Simulation summary

* AlAgMg₂S₄ [I-42m]: r2SCAN+D3(BJ) electron band mass 0.26 m₀